{"formula": "ordered InSb0.5As0.5", "sg": "P-4m2, #115", "xc": "HSEsol", "remark": "doubtful: it includes the strain energy of another functional's geometry", "mixing energy relative to InSb and InAs in the F-43m structure [meV per atom]": 19.77}
{"formula": "In4SbAs3", "sg": "P-43m", "xc": "PBE+D3(BJ)", "mixing energy relative to InSb and InAs in the F-43m structure [meV per atom]": 17.13}